Simulation summary

Ta4Mn3Ru [Pmmm] | r2SCAN | N(E_F) with SOC: 0.26 per eV per atom | cohesive energy E_c including the spin-orbit interaction: 5.94 eV per atom
Nb5ZnSn3 [P63/mcm] | r2SCAN | N(E_F) with SOC: 0.61 per eV per atom
Rb6PbF12 [R-3] | r2SCAN | N(E_F) with SOC: 0.77 per eV per atom
Ho5Ni2Sb [I4/mcm] | r2SCAN | N(E_F) with SOC: 0.76 per eV per atom
Mg5RhIr2 [Pbam] | r2SCAN | N(E_F) with SOC: 0.23 per eV per atom | cohesive energy E_c including the spin-orbit interaction: 3.65 eV per atom
ordered ScPtIn0.5Ga1.5 [Cm] | r2SCAN | N(E_F) with SOC: 0.36 per eV per atom
Ca5Pt2Sn [I4/mcm] | r2SCAN | N(E_F) with SOC: 0.50 per eV per atom
Sc8Ge3BiTe4 [R-3m] | r2SCAN | N(E_F) with SOC: 0.22 per eV per atom
Ti2NiIrCu2Ga2 [P-4m2] | r2SCAN | N(E_F) with SOC: 0.61 per eV per atom
FeNiPt6 [P4/mmm] | r2SCAN | N(E_F) with SOC: 0.98 per eV per atom | cohesive energy E_c including the spin-orbit interaction: 5.19 eV per atom
Pd3Bi4 [C2/m] | r2SCAN | N(E_F) with SOC: 0.39 per eV per atom
Hf2CoIr [Fm-3m] | r2SCAN | N(E_F) with SOC: 0.26 per eV per atom | cohesive energy E_c including the spin-orbit interaction: 6.52 eV per atom
Ir2HfGa [P4/mmm] | r2SCAN | N(E_F) with SOC: 0.34 per eV per atom
Sc2IrZn16 [R3m] | r2SCAN | N(E_F) with SOC: 0.39 per eV per atom | cohesive energy E_c including the spin-orbit interaction: 2.24 eV per atom
Ir11Zn6B6 [Pmmm] | r2SCAN | N(E_F) with SOC: 0.18 per eV per atom | cohesive energy E_c including the spin-orbit interaction: 5.34 eV per atom
La2Pd4AgSn3 [P-4m2] | r2SCAN | N(E_F) with SOC: 0.59 per eV per atom
double perovskite Sr2LuIrO6 | r2SCAN | N(E_F) with SOC: 0.24 per eV per atom
Rh5Pt12Ag [C2/m] | r2SCAN | N(E_F) with SOC: 1.26 per eV per atom
Zr3Ir2Zn3 [P-62m] | r2SCAN | N(E_F) with SOC: 0.58 per eV per atom | cohesive energy E_c including the spin-orbit interaction: 4.83 eV per atom
MnFe2AuN [P4/mmm] | r2SCAN | N(E_F) with SOC: 0.39 per eV per atom
Sc4Ni2Ir [R-3m] | r2SCAN | N(E_F) with SOC: 0.43 per eV per atom | cohesive energy E_c including the spin-orbit interaction: 5.10 eV per atom
Hf4Ta2C3As3 [C2/c] | r2SCAN | N(E_F) with SOC: 0.25 per eV per atom
AuNb8Se20 [C2/m] | r2SCAN+rVV10 | N(E_F) with SOC: 0.32 per eV per atom
Sr2Rh3ZnSn4 [P-4m2] | r2SCAN | N(E_F) with SOC: 0.63 per eV per atom